PdZr/a-HfO2 interface | r2SCAN with HSE06 band edges (remark: a learned potential made the glass; doubtful) | hole injection barrier: 4.371 eV
Co3Lu on amorphous HfO2 | r2SCAN with HSE06 band edges (remark: a learned potential made the glass; doubtful) | hole injection barrier: 4.262 eV
a-AlYO3/4H-SiC heterojunction | r2SCAN with hybrid band edges (remark: a learned potential made the glass) | E_v(4H-SiC) - E_v(AlYO3): 2.58 eV
Pt3Al/a-SiO2 interface | r2SCAN with HSE06 band edges (remark: a learned potential made the glass; doubtful) | hole injection barrier: 4.389 eV
a-Mg0.5Si0.5O1.29N0.14/4H-SiC heterojunction | r2SCAN with hybrid band edges (remark: a learned potential made the glass) | E_v(4H-SiC) - E_v(Mg0.5Si0.5O1.29N0.14): 1.641 eV
Tc3Ni/a-Al2O3 interface | r2SCAN with HSE06 band edges (remark: a learned potential made the glass; doubtful) | hole injection barrier: 4.052 eV
largely disordered PbPd/a-Al2O3 interface, interfacial oxygen 4.5 nm⁻² | r2SCAN with HSE06 band edges (remark: a learned potential made the glass; doubtful) | hole injection barrier: 3.077 eV
crystalline MoWC2 on amorphous HfO2 with 4.5 O/nm² between them | r2SCAN with HSE06 band edges (remark: a learned potential made the glass; doubtful) | hole injection barrier: 3.803 eV
crystalline OsTi/a-Al2O3 interface, interfacial oxygen 2 nm⁻² | r2SCAN with HSE06 band edges (remark: a learned potential made the glass; doubtful) | hole injection barrier: 3.814 eV
Pt3Nb/a-HfO2 interface | r2SCAN with HSE06 band edges (remark: a learned potential made the glass; doubtful) | hole injection barrier: 3.306 eV
Fd-3m PrMg2(100) on Fm-3m PbS(100) | r2SCAN+rVV10 with HSE06 band edges (remark: this method failed a lab check: a barrier's change between two metals on one substrate; 4f levels left out) | hole injection barrier: 0.15 eV
a-Si0.7Ba0.3O1.7/GaN heterojunction | r2SCAN with hybrid band edges (remark: a learned potential made the glass) | E_v(GaN) - E_v(Si0.7Ba0.3O1.7): 1.634 eV
crystalline Ta3MoN4/a-HfSiO4 interface | r2SCAN with HSE06 band edges (remark: a learned potential made the glass; doubtful) | hole injection barrier: 3.316 eV
amorphous Hf0.8Al0.2O1.9 on 4H-SiC | r2SCAN with hybrid band edges (remark: a learned potential made the glass) | E_v(4H-SiC) - E_v(Hf0.8Al0.2O1.9): 2.17 eV
a-Ta0.9In0.1O2.4/GaN heterojunction | r2SCAN with hybrid band edges (remark: a learned potential made the glass) | E_v(GaN) - E_v(Ta0.9In0.1O2.4): 1.043 eV
Ca3Y on amorphous ZrO2 | r2SCAN with HSE06 band edges (remark: a learned potential made the glass; doubtful) | hole injection barrier: 4.34 eV